When a Zn atom (neighbours O at 1.93, 1.96, 1.99 and 2.11 Å; H at 1.72 Å; nearest metal Ga at 2.67 Å; 1.72 Å from the defect) at interstitial H (charge 0; as H on metal; nearest metals Zn at 1.7 Å, Zn at 1.7 Å, Ga at 3.0 Å, Zn at 3.3 Å and In at 3.4 Å) in low-density amorphous structure of InGaZnO4 at 5.53 grams per cubic centimetre is calculated with HSE06 on r2SCAN geometries (remark: a learned potential made the glass; the structure isn't a minimum in HSE06; the isotropic part lacks core polarization; this form is never the stable one in HSE06), the a_iso(⁶⁷Zn) is -50.5 MHz, the principal ⁶⁷Zn HFCC (smallest in magnitude) is -40.0 MHz, the ⁶⁷Zn HFC tensor principal value of intermediate magnitude is -44.1 MHz and the largest-magnitude principal value of the ⁶⁷Zn hyperfine tensor is -67.3 MHz.